Simulation summary

Within r²SCAN, the (100) surface of Tb4GaS3 (Pm-3m) is found to have an adsorption energy of H by r2SCAN of -0.29 eV, an adsorption energy of NH2 by r2SCAN of -0.80 eV and an adsorption energy of H less that of NH2 by r2SCAN of 0.51 eV. The (110) surface of V2WCr (Fm-3m) (slab: large) was studied in r²SCAN, where its adsorption energy of H by r2SCAN equals -1.01 eV, its adsorption energy of S by r2SCAN equals -3.26 eV and its adsorption energy of H less that of S by r2SCAN equals 2.25 eV. The (110) surface of AgAuCd2 (Fm-3m) was studied in r²SCAN, where its adsorption energy of H by r2SCAN equals 0.21 eV, its adsorption energy of OOH by r2SCAN equals 3.452 eV and its adsorption energy of H less that of OOH by r2SCAN equals -3.24 eV. The (111) surface of ZrNiBC (P4/nmm) was studied in r²SCAN, where its adsorption energy of H by r2SCAN equals -0.74 eV, its adsorption energy of Cl by r2SCAN equals -1.89 eV and its adsorption energy of H less that of Cl by r2SCAN equals 1.14 eV. The (111) facet of τ-boride Al₃Co₂₀B₆ was studied in r²SCAN, where its adsorption energy of H by r2SCAN equals -0.54 eV, its adsorption energy of CH3 by r2SCAN equals 0.39 eV and its adsorption energy of H less that of CH3 by r2SCAN equals -0.93 eV. Within r²SCAN, the (100) surface of Ti3SbN (Pm-3m) (slab: large) is found to have an adsorption energy of H by r2SCAN of -1.003 eV. The (001) facet of Ni₂Co₂GdB (Cmmm) (slab: large) was studied in r²SCAN, where its adsorption energy of H by r2SCAN equals -0.93 eV, its adsorption energy of N by r2SCAN equals -1.57 eV and its adsorption energy of H less that of N by r2SCAN equals 0.64 eV. Within r²SCAN, the (0001) surface of CoIr (P-6m2) is found to have an adsorption energy of H by r2SCAN of -0.716 eV. The (110) facet of Ni₂CuO₄ (Fd-3m) (slab: large) was studied in r²SCAN, where its adsorption energy of H by r2SCAN equals -1.89 eV, its adsorption energy of CH3 by r2SCAN equals -0.61 eV and its adsorption energy of H less that of CH3 by r2SCAN equals -1.28 eV. The (001) facet of AuPd₂Fe (P4/mmm) was studied in r²SCAN, where its adsorption energy of H by r2SCAN equals -0.22 eV, its adsorption energy of CO by r2SCAN equals -1.302 eV and its adsorption energy of H less that of CO by r2SCAN equals 1.09 eV. Within r²SCAN, the (10-10) facet of Ti₂SiC (P6₃/mmc) (slab: large) is found to have an adsorption energy of H by r2SCAN of -0.116 eV. The (100) facet of perovskite IrSrO₃ (Pnma) was studied in r²SCAN, where its adsorption energy of H by r2SCAN equals -1.12 eV, its adsorption energy of CH3 by r2SCAN equals 0.11 eV and its adsorption energy of H less that of CH3 by r2SCAN equals -1.23 eV. Within r²SCAN, the (0001) facet of HgPd₂Cs₂ (R-3m) is found to have an adsorption energy of H by r2SCAN of 0.10 eV, an adsorption energy of O by r2SCAN of 0.67 eV and an adsorption energy of H less that of O by r2SCAN of -0.57 eV. Within r²SCAN, the (0001) facet of AlZr₃C₂ MAX phase (P6₃/mmc) is found to have an adsorption energy of H by r2SCAN of -1.47 eV. The (10-10) facet of GaFe₃Si₂ (P6/mmm) was studied in r²SCAN, where its adsorption energy of H by r2SCAN equals -0.35 eV, its adsorption energy of CO by r2SCAN equals -1.82 eV and its adsorption energy of H less that of CO by r2SCAN equals 1.47 eV. The (11-22) facet of Sn₄Hf₅ (P6₃/mcm) (slab: large) was studied in r²SCAN, where its adsorption energy of H by r2SCAN equals -1.22 eV. Within r²SCAN, the (0001) surface of Hf5Ga2C3 (R-3m) is found to have an adsorption energy of H by r2SCAN of -1.56 eV. The (102) facet of NiLaAsO (P4/nmm) (slab: large) was studied in r²SCAN, where its adsorption energy of H by r2SCAN equals 0.03 eV, its adsorption energy of S by r2SCAN equals -0.882 eV and its adsorption energy of H less that of S by r2SCAN equals 0.91 eV. Within r²SCAN, the (100) facet of Ir₇Cr₃ (Amm2) (slab: large) is found to have an adsorption energy of H by r2SCAN of -0.723 eV. Within r²SCAN, the (101) facet of Ni₃Np₂Si₅ (Ibam) is found to have an adsorption energy of H by r2SCAN of -0.26 eV, an adsorption energy of S by r2SCAN of -1.57 eV and an adsorption energy of H less that of S by r2SCAN of 1.32 eV. The (110) facet of AlCu₂Ni₂Ce (Cmmm) was studied in r²SCAN, where its adsorption energy of H by r2SCAN equals -0.91 eV, its adsorption energy of CH3 by r2SCAN equals -0.13 eV and its adsorption energy of H less that of CH3 by r2SCAN equals -0.77 eV. ordered Hf₀.₂₅Zr₀.₇₅ (P6₃/mmc) was studied in r²SCAN (remark: −0.82 eV and −1.09 eV on other faces), where its adsorption energy of H by r2SCAN equals -1.21 eV. The (201) facet of PbAu₂Ac₂ (P4/mbm) (slab: large) was studied in r²SCAN, where its adsorption energy of H by r2SCAN equals -0.367 eV. The (110) surface of In2GeTe (I-42d) was studied in r²SCAN, where its adsorption energy of H by r2SCAN equals 0.14 eV. Within r²SCAN, the (001) facet of Al₄CoMg (Pmma) is found to have an adsorption energy of H by r2SCAN of -0.34 eV. The (11-20) facet of Al₂CoFe₄ (R-3m) was studied in r²SCAN, where its adsorption energy of H by r2SCAN equals -0.767 eV, its adsorption energy of CO by r2SCAN equals -1.86 eV and its adsorption energy of H less that of CO by r2SCAN equals 1.10 eV. The (100) surface of MgPdAu4 (C2/m) (slab: large) was studied in r²SCAN, where its adsorption energy of H by r2SCAN equals -0.079 eV, its adsorption energy of CO by r2SCAN equals -1.05 eV and its adsorption energy of H less that of CO by r2SCAN equals 0.97 eV. Within r²SCAN, the (010) facet of Hf₄NaN₅ (Immm) is found to have an adsorption energy of H by r2SCAN of -0.45 eV. Within r²SCAN, the (01-15) facet of ε-Hf₃N₂ is found to have an adsorption energy of H by r2SCAN of -1.48 eV. Within r²SCAN, the (121) facet of CuPt₄ (I4/m) is found to have an adsorption energy of H by r2SCAN of -0.58 eV, an adsorption energy of CO by r2SCAN of -2.026 eV and an adsorption energy of H less that of CO by r2SCAN of 1.45 eV. Within r²SCAN, Ir₃W₂B₅ (Imm2) is found to have an adsorption energy of H by r2SCAN of -0.73 eV. Within r²SCAN, the (10-10) facet of ZnIr₃ (P6₃/mmc) is found to have an adsorption energy of H by r2SCAN of -0.543 eV.